DFT results

Within r²SCAN, a Ga atom (neighbours O at 1.81, 1.83 and 1.94 Å; H at 1.58 Å; nearest metal Zn at 3.06 Å; 1.58 Å from the defect) at an O vacancy holding one H (charge -1; as H on metal; the missing O was bonded to 1 In, 1 Ga and 1 Zn; nearest metals Zn at 1.6 Å, Ga at 2.0 Å, In at 2.5 Å, Ga at 3.2 Å and Zn at 3.7 Å) in amorphous InGaZnO4 of low density (4.75 g/cm³) (remark: such values missed their lab check; a learned potential made the glass; metals trap two of the electrons, and in HSE06 such forms are almost never as stable as charge +1) is found to have a nuclear quadrupole coupling constant C_Q of ⁷¹Ga of 22.5 MHz and a quadrupolar asymmetry parameter ηQ of 0.56.